thermal ALD of Ir on Ir(211) from Ir(CH2CHCH2)(CO)3, then O3, doses: 10 Pa for 2 s then 100 Pa for 10 s, with 5 s purges by a mean-field microkinetic model on r²SCAN+rVV10//rev-vdW-DF2 (worse than guessing on published processes) (remark: this model missed its lab check; every site acts as a step edge in the model; the precursor already loosens a ligand as it lands; the model has no sink for the precursor's carbon, so any that stays limits growth; crowding rests on a rough rule; saturation is unsure, as dense layers rebuild the surface; unlimited, CVD-like growth from an endless supply of gas, with solid C favoured) -> net per-cycle Ir growth at 300 °C 450 atoms/nm², net per-cycle Ir growth at 400 °C 380 atoms/nm²